{"compound": "Fe6InSb", "space_group": "P4/mmm", "method": "PBEsol+SOC", "net spin moment [μB/atom]": 1.82}
{"compound": "YRu", "space_group": "P63/mmc", "method": "HSE06", "longitudinal sound velocity v_l (polycrystalline) [km s⁻¹]": 4.891, "transverse sound velocity v_t of the polycrystalline aggregate [km s⁻¹]": 2.505, "Debye temperature from elastic constants [K]": 294.4}
{"compound": "Ca2PtAu", "space_group": "Amm2", "system": "under uniaxial strain of +2.4% in the [100] direction", "method": "r2SCAN", "D(E) averaged from about 0.2 eV below to about 0.2 eV above E_F [states/eV per atom]": 0.337, "avg. Fermi velocity v_F [10⁵ m/s]": 7.068, "uniaxial stress (tension positive) [GPa]": 1.374}
{"compound": "copper germanium telluride", "space_group": "Cm", "method": "MACE-MPA-0 (machine-learned potential)", "remark": "without LO-TO splitting", "highest Γ-point phonon frequency [cm⁻¹]": 194}
{"compound": "Ca3ScNSb2", "space_group": "Immm", "system": "-0.5% uniaxial strain along [010]", "method": "r2SCAN", "calculated minimum direct band gap [eV]": 0.444}
{"compound": "Y4IrO3", "space_group": "Cmmm", "method": "r2SCAN", "calculated band gap E_g [eV]": 0.00}
{"compound": "ZrTe3Se", "space_group": "Ama2", "method": "PBEsol", "Debye temperature from elastic constants [K]": 211.6}
{"compound": "WRh7", "space_group": "Fm-3m", "method": "r2SCAN", "D(E) averaged from about 0.2 eV below to about 0.2 eV above E_F [states/eV per atom]": 0.891, "modulus of rigidity (Hill average) [GPa]": 167.6, "modulus of elasticity (Hill average) [GPa]": 422.9, "elastic constant C11 [GPa]": 463.8, "elastic constant C12 [GPa]": 211.9, "elastic constant C44 [GPa]": 202.9}